First-principles data

- Li₂NdReN₄ [Pmn2₁, No. 31]: HSE06 hybrid DFT (remark: 4f levels left out) calculated least direct gap 3.23 eV, calculated band gap with spin-orbit coupling 3.21 eV, calculated least direct gap with spin-orbit coupling 3.21 eV
- pyrochlore Lu₂Mn₂O₇: HSE06 hybrid DFT calculated least direct gap 2.73 eV
- BaCaMn₂O₅ [P4/mmm, No. 123]: HSE06 hybrid DFT calculated least direct gap 3.09 eV
- tungsten ditelluride [P6̄m2, No. 187]: HSE06 hybrid DFT calculated least direct gap 1.45 eV, calculated band gap with spin-orbit coupling 0.97 eV, calculated least direct gap with spin-orbit coupling 1.02 eV [experiment: WTe2 (1T', 6-layer polytype): band gap = 0.06 eV (quantum spin Hall monolayer on bilayer graphene/6H-SiC, ARPES)]
- MgGa₂Cl₈ [C2/c, No. 15]: HSE06 hybrid DFT calculated least direct gap 5.59 eV, calculated band gap with spin-orbit coupling 5.58 eV
- RaPd₂S₄ [P2₁/m, No. 11]: r2SCAN meta-GGA calculated least direct gap 1.31 eV, calculated band gap with spin-orbit coupling 1.11 eV
- Cd2TeSe [P3m1]: GW (G₀W₀@r2SCAN) calculated least direct gap 1.31 eV, quasiparticle weight at valence top 0.76, quasiparticle weight at conduction bottom 0.79, calculated band gap with spin-orbit coupling 1.06 eV, calculated least direct gap with spin-orbit coupling 1.06 eV
- 2H-chromium disulfide: HSE06 hybrid DFT calculated least direct gap 1.08 eV
- Rb₂IrCl₆ [Fm3̄m, No. 225]: HSE06 hybrid DFT calculated least direct gap 1.41 eV
- Sr₇CaRh₂O₁₂ [R32, No. 155]: HSE06 hybrid DFT calculated least direct gap 1.48 eV
- La₂Pa₂O₇ [Fd3̄m, No. 227]: r2SCAN meta-GGA calculated least direct gap 0.43 eV, calculated band gap with spin-orbit coupling 0.24 eV
- Sr₂Ag₂USe₅ [C2/m, No. 12]: HSE06 hybrid DFT calculated least direct gap 2.01 eV
- Ca₂CuUS₅ [Cmc2₁, No. 36]: r2SCAN meta-GGA calculated least direct gap 0.71 eV, calculated band gap with spin-orbit coupling 0.51 eV
- C20H11ClN2O3 [P-1]: r2SCAN+rVV10 calculated least direct gap 0.96 eV
- AuPuBr₄ [C2/c, No. 15]: HSE06 hybrid DFT calculated least direct gap 3.12 eV
- CeNiNpO₆ [P3̄1c, No. 163]: r2SCAN+U calculated least direct gap 1.51 eV, calculated band gap with spin-orbit coupling 1.24 eV